We ran hybrid DFT (HSE06) on an O vacancy with added NH near the interface of amorphous Al2O3 on amorphous InGaZnO4 (0.4 Å into the amorphous Al2O3 from interface 2) (remark: one site in one model; a metastable level; the passivant doesn't stay bonded at the defect; includes a wider rearrangement of the stack; an unsure charge correction; this method missed its lab check) and found that its transition level above valence band of amorphous InGaZnO4 (+3/+2) is 2.57 eV.
When defect complex of an oxygen vacancy and an added hydrogen atom near the a-SiO2/a-InGaZnO4 heterointerface (model 2) (at a depth of 5.7 Å in amorphous SiO2 from interface 1) is calculated with DFT (r2SCAN) (remark: one site in one model; one charge is only metastable; the same calculation in HSE06 missed its lab check), the transition level above valence band of amorphous InGaZnO4 (+1/0) is 2.35 eV.